SrNiGa3 [I4mm] / r2SCAN / bulk modulus: 72 GPa